Computed values

HSE06 hybrid DFT predicts that trigonal BeCFKO₃ (P3c1, #158) has a calculated Eg (direct) of 7.80 eV, a ρ of 2.37 g/cm3 and a formation energy ΔEcp relative to the most competing phases of -2 meV/atom.

r2SCAN+U gives monoclinic AsCoO₄ (P2/c, #13) (non-spin-polarized) a shear elastic modulus of 160 GPa and a Young's modulus of elasticity of 396 GPa.